First-principles data

Crystal & Case & Functional & Remark & Activation barrier relative to the adsorbed reactants [eV] & Barrier height relative to the separated reactants [eV] & Backward barrier [eV] \\
\hline
α-quartz SiO2(0001) with 9.7 geminal silanols per nm² & etch step (*O)2SiF2 + FNO(g) → (*O)SiF3 + *ONO (FNO breaking the Si-O back bond), 1.44 nm² cell & HSE06-D3(BJ)//r2SCAN+rVV10 & r2SCAN+rVV10 missed its lab check on barriers; a lower path may exist & 1.15 & 0.83 & 0.26 \\